Calculated properties

* rhenium-doped 2H-WSe2 (P63/mmc) at a doping level of 6.7×10²⁰ atoms/cm³ (4.17% W-site substitution), bulk layered crystal, periodic array of neutral dopants, at the undoped r2SCAN+rVV10 lattice, site symmetry mm2, no spin-orbit coupling: r2SCAN on r2SCAN+rVV10 geometries (remark: not checked against measurements; another form is close in energy, and other methods may prefer it) Re share of the CB edge 7.9 %, CBM exchange splitting ΔE_ex (minority − majority) -0.076 eV